Calculations on a near-interface N-Si2 dangling bond in the Si₂N₂O/Si(001) system (0.9 Å into the amorphous Si2N2O from interface 1, total charge +1, reaction: N-H → bare N + H in a nearby bond) with HSE06 (remark: one path at one site in one model; the atom ends bonded to another, not bare; an end point may not be fully relaxed; not checked against measurements) yield an EFS relative to neutral passivated site + hole at Si VBM of 1.97 eV.